First-principles data

Pt2Co2SiGe3 (space group Pm)
functional: DFT-PBE
average distance from the Co site to its 10 nearest neighbors: 2.650 Å